{"formula": "orthorhombic Hf2Ta4Si3Ge", "sg": "Amm2", "xc": "r²SCAN", "isotropic aggregate VS [km/s]": 3.189, "θD from elastic constants [K]": 413.9}